Simulation summary

DFT (r2SCAN) gives SnTaO3 in C2 a real relative permittivity (n² − k²) at 633 nm of 7.9 and an ε″(633 nm) of 5.2.